Computed values

a-InGaZnO₄ model prepared by cooling at 270 K/ps, Zn atom (bonded to 4 O; 3.55 Å from the defect) at an O vacancy holding two H (charge +2; as one H on metal and a hydroxyl; the missing O was bonded to 2 In and 1 Ga; nearest metals Ga at 1.8 Å, In at 2.4 Å, Zn at 2.9 Å, In at 3.0 Å and In at 3.7 Å)
functional: DFT-r2SCAN
remark: such values missed their lab check; a learned potential made the glass
electric quadrupole interaction constant C_Q(⁶⁷Zn): 28.5 MHz
quadrupolar asymmetry: 0.52